With ωB97M-V/SMD//B3LYP-D4, we obtain for the aqueous cleavage of the Si-N bond of Si(OSi(OH)3)(OH)2-NHSiH3 (a cluster model of nitride with silica on it) by HF2⁻ (associative attack at 1 molar etchant, with 3 more water molecules included explicitly) (remark: this method missed its lab check) an electronic energy change from the isolated reactants to the product complex of -118.0 kJ mol⁻¹.

With ωB97M-V/SMD//B3LYP-D4, we obtain for the H3O⁺-assisted cleavage of the Si–N bond of Si(NH2)3-N(SiH3)2 (a Si3N4 model cluster) by HF in water (3 extra explicit H2O, [preassociated etchant] = 1 M, associative mechanism) (remark: this method missed its lab check) an electronic energy change from the isolated reactants to the product complex of -277.3 kJ mol⁻¹.

Calculations on the wet-etch reaction in which liquid water breaks the Si-Si bond of silicon modeled as a Si(SiH3)F2-SiH3 cluster (in neat water with 3 additional explicit waters, associative route) with ωB97M-V/SMD//B3LYP-D4 (remark: this method missed its lab check) yield an electronic energy change from the isolated reactants to the product complex of -140.7 kJ mol⁻¹.

With ωB97M-V/SMD//B3LYP-D4, we obtain for the aqueous cleavage of the Si-O bond of Si-OH at a corner of the cage Si4O6, whose other corners bear H (a cluster model of SiO2) by HF with H3O⁺ (3 extra explicit H2O, [preassociated etchant] = 1 M, associative mechanism) (remark: this method missed its lab check) an electronic energy change from the isolated reactants to the product complex of -42.7 kJ mol⁻¹.

Calculations on the aqueous cleavage of the B-N bond of B(OH)2-NHB(NH2)2 (a cluster model of boron nitride) by OH⁻ (associative attack at 1 molar etchant, with 3 more water molecules included explicitly) with ωB97M-V/SMD//B3LYP-D4 (remark: this method missed its lab check) yield an electronic energy change from the isolated reactants to the product complex of -92.6 kJ mol⁻¹.

With ωB97M-V/SMD//B3LYP-D4, we obtain for the aqueous cleavage of the Hf-O bond of Hf(OH)3-OTi(OH)3 (a cluster model of doped or mixed HfO2) by H3PO4 (3 additional explicit waters, etchant concentration 1 mol/L, via initial coordination of the entering group to the metal) (remark: this method missed its lab check; includes the metal's uptake of water; the metal may hold too few waters; forms with a further bridge, which can be much lower, were left out) an electronic energy change from the isolated reactants to the product complex of -149.9 kJ mol⁻¹.

Calculations on Si-N bond breaking in silicon nitride (modeled by the cluster Si(OH)3-N(SiH3)2) by an aqueous F⁻/NH4⁺ etchant (3 extra explicit H2O, [preassociated etchant] = 1 M, associative mechanism) with ωB97M-V/SMD//B3LYP-D4 (remark: this method missed its lab check) yield an electronic energy change from the isolated reactants to the product complex of -61.8 kJ mol⁻¹.

Calculations on aqueous-phase Si–N bond breaking by H3PO4 in silicon nitride modeled by the Si(NH2)(OH)2-NHSiH3 cluster (associative attack at 1 molar etchant, with 3 more water molecules included explicitly) with ωB97M-V/SMD//B3LYP-D4 (remark: this method missed its lab check) yield an electronic energy change from the isolated reactants to the product complex of -101.5 kJ mol⁻¹.

Calculations on the Si–Si bond-breaking reaction of NH4⁺/F⁻ with Si(SiH3)(OH)2-SiH3, a cluster model for silicon, in water (3 extra explicit H2O, [preassociated etchant] = 1 M, associative mechanism) with ωB97M-V/SMD//B3LYP-D4 (remark: this method missed its lab check) yield an electronic energy change from the isolated reactants to the product complex of -145.8 kJ mol⁻¹.

Calculations on the H3O⁺-promoted hydrolysis of the Si–N bond of the Si3N4 model cluster Si(NH2)2F-NHSiH3 in water (associative attack at 1 molar etchant, with 3 more water molecules included explicitly) with ωB97M-V/SMD//B3LYP-D4 (remark: this method missed its lab check) yield an electronic energy change from the isolated reactants to the product complex of -184.1 kJ mol⁻¹.

With ωB97M-V/SMD//B3LYP-D4, we obtain for the wet-etch step in which HCl in water breaks the Ga-Sb bond of the GaSb cluster model GaCl2(H2O)-SbH2 (route starting with metal binding of the new group, in 1 M pre-associated etchant with 3 extra explicit solvent waters) (remark: this method missed its lab check; includes the metal's uptake of water; the metal may hold too few waters) an electronic energy change from the isolated reactants to the product complex of -60.1 kJ mol⁻¹.

Calculations on Si-Si bond cleavage in SiH2(OH)-Si(OH)3 (a cluster model of silicon) by HF in aqueous solution (associative attack at 1 molar etchant, with 3 more water molecules included explicitly) with ωB97M-V/SMD//B3LYP-D4 (remark: this method missed its lab check) yield an electronic energy change from the isolated reactants to the product complex of -187.4 kJ mol⁻¹.

With ωB97M-V/SMD//B3LYP-D4, we obtain for ethylenediamine-mediated aqueous Si–N bond hydrolysis in the Si(NH2)3-NHSiH3 cluster model of SiN_x (associative attack at 1 molar etchant, with 3 more water molecules included explicitly) (remark: this method missed its lab check) an electronic energy change from the isolated reactants to the product complex of -69.9 kJ mol⁻¹.

Calculations on Si-N bond breaking by H2O (H3PO4-assisted, aqueous, Si3N4 cluster model Si(NH2)3-NHSiH3) (associative attack at 1 molar etchant, with 3 more water molecules included explicitly) with ωB97M-V/SMD//B3LYP-D4 (remark: this method missed its lab check) yield an electronic energy change from the isolated reactants to the product complex of -207.3 kJ mol⁻¹.

With ωB97M-V/SMD//B3LYP-D4, we obtain for the aqueous cleavage of the Si-O bond of Si(OH)2F-OH by HF (3 further explicit waters, etchant at 1 mol/L, associative path) (remark: this method missed its lab check) an electronic energy change from the isolated reactants to the product complex of -59.1 kJ mol⁻¹.

With ωB97M-V/SMD//B3LYP-D4, we obtain for the aqueous cleavage of the Ge-O bond of Ge(OH)2F-OGe(OH)3 (a cluster model of GeO2) by HF (3 further explicit waters, etchant at 1 mol/L, associative path) (remark: this method missed its lab check) an electronic energy change from the isolated reactants to the product complex of -75.1 kJ mol⁻¹.